Task: estimate the PBE+D3(BJ) result for ZrYCl2 (R3m, no. 160).
Answer: density of states within about 0.2 eV of the Fermi energy 0.915 states/eV per atom and mean magnitude of the group velocity on the Fermi surface 0.955 10⁵ m/s

Q: What does vdW-DF give for SnAl2CdSb4(010) (Cm, no. 8) (4.5 Å thin film)?
A: The calculated Eg is 1.00 eV.